bare GaP(110), etch step *GaCl + Cl2(g) → *GaCl-Cl + Cl (on 1 P), where Cl is shared with Ga (Cl2 splitting its Cl-Cl bond; once the site has reacted with 1 Cl2), 1.25 nm² cell | RPBE//r2SCAN+rVV10 (remark: not checked against measurements) | E_ads of the reactant (negative if bound): -0.02 eV | E(product) − E(separated reactants): -1.24 eV
InGaZnO4 (space group R3m) with 4% W substitution on the In sublattice (4.9×10²⁰ cm⁻³), Ga and Zn in different layers, q = 0 dopant with periodic images, r2SCAN lattice of the undoped host, site point group 3m, no SOC | r2SCAN meta-GGA (remark: the same calculation in HSE06 missed its lab check; dopant states pin the Fermi level, so the carrier count is an estimate) | Fermi level position above the VBM: 2.424 eV | optical band gap widening: 0.681 eV | optical (conductivity) effective mass of electrons: 0.339 m₀ | unscreened plasma frequency: 1.20 eV
4H-silicon carbide, Mg atom occupying a Si lattice site paired with an interstitial F atom, Si(k) site, total magnetization 1 μ_B (q = 0) and 0 μ_B (q = -1) | HSE06 hybrid DFT | ε(0/-) − Ev: 1.10 eV | Ec − ε(0/-): 2.04 eV
a single Na adatom on bare monoclinic ZrO2(-111) | transition-state theory on PBEsol with r2SCAN+rVV10's prefactor (remark: the same calculation in r2SCAN+rVV10 missed its lab check on barriers) | hop frequency per pathway in the second easiest direction at 25 °C: 35000 s⁻¹ | hop frequency per pathway in the second easiest direction at 100 °C: 2e+06 s⁻¹ | hop frequency per pathway in the second easiest direction at 250 °C: 1.9e+08 s⁻¹ | hop frequency per pathway in the second easiest direction at 400 °C: 2.5e+09 s⁻¹
MgZnSe2 in P-4m2, O on Se's site, an ordered alloy | DD-RSH-CAM (remark: a charge may not be stable; a further charge may be stable) | highest thermodynamically stable charge state: 2 e | minimum stable charge state: 0.00 e
atomic S on the W(110) surface, 1.8 S atoms/nm², most stable site | rev-vdW-DF2 (remark: this method missed its lab check on pure metals) | adsorption energy Ead of sulfur with μ_S = E(H2S) − E(H2) (gas-phase molecules, Ead < 0 exothermic): -3.16 eV
lanthanum segregated at the Mo(001)∥TiN(001) coincidence interface, solute coverage 1 atom per 0.79 nm², 8:9 coincidence cell, 45° rotation, TiN strained -0.7% and -0.7% | r2SCAN meta-GGA (remark: not checked against measurements; an idealized interface, with no sites tried inside the TiN) | E_seg,min (from a bulk Mo substitutional site, negative if bound): -3.19 eV
non-crystalline In–Ga–Zn oxide with [In]:[Ga]:[Zn] = 3:1:1, O atom (neighbours In at 2.10 Å (which has 5 O), In at 2.12 Å (5 O), In at 2.16 Å (6 O)), defect-free quenched configuration #8, spectral broadening 1 eV, measured ZnO peak used as the energy calibration standard | LAK with a full core hole on r2SCAN geometries (remark: such values missed their lab check; a learned potential made the glass) | O K-edge XANES peak energy (peak 5 of 5): 542.6 eV
zincblende boron arsenide, Bi atom occupying an As lattice site, dopant-favourable growth limit, (Δμ_Bi, Δμ_As) = (-0.05, 0) eV with respect to the elements | r2SCAN with HSE06 band edges (remark: not checked against measurements) | formation energy at the VBM for charge state 0: 2.68 eV | ΔHf (EF = E_VBM + Eg/2): 2.68 eV
surface reaction Ir(CH2CHCH2)(CO)3(ads) + H(ads) → Ir(CO)3(ads) + CH3CHCH2(ads) on Ir(100) | optB88-vdW//rev-vdW-DF2 (remark: the same calculation in rev-vdW-DF2 missed its lab check; only an estimate, as no saddle converged) | reaction barrier referenced to the separately adsorbed reactants: 0.84 eV
tantalum in Im-3m, cubic, rhodium atoms randomly occupying tantalum lattice sites, 12.0 for every 100 atomic sites of the perfect crystal | r2SCAN on PBEsol geometries | density of states at the Fermi level: 0.85 states/(eV atom)
tetragonal (P42/nmc) phase of Hf0.75Zr0.25O2 doped with La on 12.5% of cation sites, with 3.12% of the O sites vacant for charge compensation, no applied stress, one SQS realization with cell contents Hf21Zr7La4O62 | HSE06 on r2SCAN+rVV10 geometries (remark: not checked against measurements; the tetragonal cell is distorted, and is tetragonal only on average; nearer to cubic than to tetragonal) | offset of the highest occupied level from that of the polar Pca2_1 phase, aligned at the anions: -0.05 eV | conduction-band-minimum shift from the polar Pca21 phase's value, anion-aligned: 0.04 eV
CH3OH on EtCp-precovered Ru(10-15) (1.8 EtCp/nm²), slab cell with a surface area of 1.69 nm² | r2SCAN+rVV10//rev-vdW-DF2 (remark: the same calculation in rev-vdW-DF2 missed its lab check on clean surfaces) | Ead (negative = bound): -0.90 eV
CHNH2(ads) → NH2(ads) + CH(ads) on Al-terminated ZrAl3-type ZrAl3(110) | rev-vdW-DF2 | d(C–N) at the transition state for the bond being cleaved: 2.20 Å | ν_imag of the transition state (magnitude, slab frozen): 317 cm^-1 | q_Bader(ads) at the TS: -1.84 e | ΔE_ZPE‡ for the forward reaction: -0.11 eV
reaction Si2Cl6* → 2 SiCl3* on Si-terminated tetragonal MoSi2(112) precovered with 3.0 (Cp) per nm², slab cell with a surface area of 1.65 nm² | harmonic transition-state theory on optB88-vdW//rev-vdW-DF2 (remark: the same calculation in rev-vdW-DF2 missed its lab check on clean surfaces' barriers; the surface itself rearranges; the layer rearranges into a higher form than its reference, and a lower one may exist; the search may have missed a lower arrangement of the layer; DFT didn't follow the whole path; may be too fast, as any rise to the separated fragments isn't counted; further bonds break past the saddle) | decadic logarithm of the forward rate coefficient in s⁻¹ at 200 °C: -8.0 | decadic logarithm of the forward rate coefficient in s⁻¹ at 300 °C: -4.5 | decadic logarithm of the forward rate coefficient in s⁻¹ at 400 °C: -2.1 | log10(reaction probability per collision from the gas) at 300 °C, site blocking by the layer ignored: -14.4
pristine monoclinic HfO2(001), F atom (bonded to W, and to Hf of the surface; F-W 1.96 Å, F-surface Hf 2.36 Å) of intact adsorbed WF6, adsorbed at a surface density of 0.95 × 10¹⁴ per cm² | r2SCAN on r2SCAN+rVV10 geometries (remark: the surface is metastable, as it has a lower form; at best metastable, as a reacted form is lower; a bond of the surface opens) | initial-state Bader charge of F (no core hole): -0.68 e | Bader charge on F in the core-hole state, including the charge of the hole: 0.01 e | change in adsorbate Bader electron population from the ground state to the core-hole state (overestimates electron transfer): 0.28